* isolated Mg⁰–Sc⁰ atom pair, lowest electronic state found, head-on collision, by centre-of-mass energy: scalar-relativistic r²SCAN (remark: not checked against measurements) internuclear separation at closest approach for E = 1000 eV 0.4187 Å, internuclear separation at closest approach for E = 3000 eV 0.2595 Å
* the (10-15) twin boundary in WC-type MoP: PBEsol (remark: not checked against measurements; a lower structure may exist) work of separation (W_sep) 3.88 J m-2
* gas-phase dissociative ionization e⁻ + TaCl(NMe2) → Ta(NMe2)⁺ + Cl + 2 e⁻: B2GP-PLYP-D3(BJ)//ωB97X-D3(BJ) (remark: not checked against measurements; a ground state's spin is unsure) thermochemical threshold at 0 K 11.55 eV
* wurtzite GaN, substitutional Si on the N site, charge 0, spin 1/2, about C1 symmetry, nucleus: Ga with 3 N at 1.93 to 1.96 Å and 1 Si at 2.23 Å, 2.23 Å from the atom with the most spin: DD-PBE0 on HSE06 geometries (remark: the isotropic part lacks core polarization) ⁶⁹Ga isotropic hyperfine coupling 31.0 MHz, anisotropic part (A∥ − a_iso)/2 of the ⁶⁹Ga hyperfine interaction 15.6 MHz
* bare Cu(111), reaction BuCCH → C6H9* + H* (by C-H scission; BuCCH = 1-hexyne), 0.88 nm² cell: RPBE//r²SCAN+rVV10 (remark: not checked against measurements) E(adsorbed products) − E(separated reactants) 0.27 eV
* one Ta atom on an unsupported 1H-MoS2 monolayer in which a single Mo is replaced with Re: rev-vdW-DF2 on r²SCAN+rVV10 geometries (remark: the same calculation in r2SCAN+rVV10 missed its lab check) saddle-point energy for passing through, measured from the free-atom limit -3.16 eV, ETS for penetration vs. adatom on the pristine sheet 0.00 eV
* the reaction H2* → 2 H* on Ru(10-15) precovered with 2.4 (EtCp) per nm², 1.69 nm² cell: RPBE//rev-vdW-DF2 reverse activation energy relative to the separately adsorbed products 0.79 eV, ETS relative to the gas-phase reactant 0.16 eV
* porous organosilicate glass (SiCOH) with two methyl groups to three Si (modelled as Si27C18O45H54), reaction Si-O + HF → Si-F + H-O of one molecule with one Si-O bond, at one 1.62 Å bond picked as typical, with the attacked Si bonded to 3 O and 1 C, and the leaving O to 2 Si at an angle of 139° to the bond: r²SCAN+rVV10 (remark: this method missed its lab check on reaction energies; the glass is a bond-switching model) G(products) − G(reactants) at 25 °C with each gas at 1 bar 0.14 eV, G(products) − G(reactants) at 400 °C with each gas at 1 bar 0.67 eV, G(products) − G(reactants) at 900 °C with each gas at 1 bar 1.35 eV
* c-Si, complex formed by a substitutional Ge dopant and a substitutional Zn dopant, charge 0, spin 1, about Cs symmetry: r²SCAN on HSE06 geometries (remark: the ground state is unsure) net unpaired spin on all germanium atoms combined 0.22 electrons, net unpaired spin on all silicon atoms combined 1.57 electrons, net unpaired spin on all zinc atoms combined 0.21 electrons
* the gas-phase dissociative electron attachment e⁻ + GeBr3I → GeBr3⁻ + I: B2GP-PLYP-D3(BJ)//ωB97X-D3(BJ) (remark: not checked against measurements) thermochemical threshold at 0 K -1.34 eV
* B1 MgO, substitutional Pd on the Mg site, in its lowest form at each charge: HSE06 (remark: the supercell may bias an open shell's anisotropy; not checked against measurements) thermodynamic transition level ε(0/-1) relative to the valence band maximum at a hydrostatic volumetric strain of -1.5% 4.328 eV, thermodynamic transition level ε(0/-1) relative to the valence band maximum at a hydrostatic volumetric strain of +1.5% 4.174 eV, defect level (0/-1) above Ev with -2% biaxial strain in the (001) plane, in the energetically preferred orientation 4.145 eV, defect level (0/-1) above Ev with +2% biaxial strain in the (001) plane, in the energetically preferred orientation 3.960 eV, defect level E(0/-1) − Ev in the most stable orientation, uniaxially stressed along [110] to -1% strain 4.209 eV, defect level E(0/-1) − Ev in the most stable orientation, uniaxially stressed along [110] to +1% strain 4.147 eV
* five-coordinate site of ScF3(100), reaction Sc* + F* + Al(CH3)3(g) → Sc(CH3)* + AlF(CH3)2(g) at a top Sc atom (originally bonded to 5 F), 1.62 nm² cell: r²SCAN+rVV10 (remark: not checked against measurements; a state may be metastable) reaction energy for uptake of the ligand 0.70 eV